{"formula": "trigonal HfN3TaTi", "sg": "P3m1, No. 156", "case": "(11-20) surface plane, film 4.6 angstroms in thickness", "xc": "DFT (PBE)", "workfunction [eV]": 3.28}
{"formula": "NiAs-type CrSb", "sg": "P63/mmc, No. 194", "case": "(10-10) surface plane, film 3.4 angstroms in thickness", "xc": "DFT (LDA)", "workfunction [eV]": 4.91}
{"formula": "GdN", "case": "slab model of the (001) surface, roughly 10 Å in thickness, outermost Gd sites occupied by Y", "xc": "DFT (PBE)", "workfunction [eV]": 3.05}
{"formula": "monoclinic MoNbS6W", "sg": "Cm, No. 8", "case": "2D slab, layer number N = 1", "xc": "DFT (PBEsol)", "workfunction [eV]": 5.90}
{"formula": "monoclinic S4VW", "sg": "C2/m, No. 12", "case": "2D slab, 4-layer-thick film", "xc": "PBE+rVV10L", "workfunction [eV]": 5.92}
{"formula": "monoclinic GeNiPdSi", "sg": "P21/m, No. 11", "case": "(010) surface plane, film 5.2 angstroms in thickness", "xc": "AM05", "workfunction [eV]": 4.44}
{"formula": "tetragonal BiIn", "sg": "P4/nmm, No. 129", "case": "(100) surface plane, film 7.3 angstroms in thickness", "xc": "RPBE", "workfunction [eV]": 3.63}
{"formula": "hexagonal GeTiW", "sg": "P-62m, No. 189", "case": "(10-10) surface plane, film 12.1 angstroms in thickness", "xc": "DFT (r2SCAN)", "workfunction [eV]": 4.31}
{"formula": "GeSb2Te4", "case": "neutral antisite Te on the Sb sublattice (Te_Sb) (site 2 of 2) in a sheet, supercell size: 28 atoms", "xc": "DFT (r2SCAN)", "remark": "doubtful", "workfunction [eV]": 5.21}
{"formula": "NaBi", "sg": "P4/mmm", "case": "(110) surface, 4.9 Å film", "xc": "optB88-vdW", "workfunction [eV]": 3.36}
{"formula": "hcp Y", "sg": "P63/mmc", "case": "(10-10) surface, 15.6 Å film", "xc": "DFT (r2SCAN)", "workfunction [eV]": 3.42, "lab value": "Y (hcp, P63/mmc): work function = 3.1 eV (polycrystal)"}
{"formula": "HfZrC2", "sg": "P4/mmm", "case": "(110) surface, 6.9 Å film", "xc": "rev-vdW-DF2", "workfunction [eV]": 4.01}